Computed values

r²SCAN-D4/SMD//B3LYP-D4 gives V–O bond cleavage in VO(OH)2-OVO(OH)2 (a cluster model of V2O5) by F⁻ in aqueous solution (microsolvated by 3 extra waters, 1 mol/L etchant, metal binds the entering ligand first) (remark: this method missed its lab check; includes the metal's uptake of water; the metal may hold too few waters; forms with a further bridge, which can be much lower, were left out) a Gibbs energy change ΔG for forming the prereaction complex from the separated reactants at 25 °C of -11.3 kJ/mol, a Gibbs free energy of the first transition state (V-F bond formation and H transfer) relative to the separated reactants at 25 °C of 6.6 kJ/mol, a relative Gibbs energy of intermediate 1 (bond intact, new group other than H2O on the metal center, 25 °C, separated reactants = 0) of -30.6 kJ/mol, a second-intermediate free energy referenced to the free reactants (bond not yet broken, entering group other than water bonded to the metal, 25 °C) of -2.2 kJ/mol, a G(TS3, V-O breaking) − ΣG(isolated reactants) at 25 °C of 16.4 kJ/mol and a Gibbs energy ΔG of the post-reactive complex relative to the reactants at infinite separation (25 °C) of -9.8 kJ/mol.